Calculated properties

[PET-OMAD-S (machine-learned potential)] Al3CuPt4Sr2 in P-4m2, Al-site In (In_Al) (4-fold site), 1 in 12: energy of substitution = 0.6 eV